DFT results

| Crystal | Space group | System | Functional | Result |
|---|---|---|---|---|
| Mo2ReSnS8 | Pm, monoclinic | - | LDA | mean density of states in a window of roughly ±0.4 eV centred on EF 0.313 states/eV per atom |
| LaNiSb | P63/mmc, hexagonal | +3.6% (10-10) biaxial strain, out-of-plane dimension fixed | WC | mean density of states in a window of roughly ±0.2 eV centred on EF 0.575 states/eV per atom |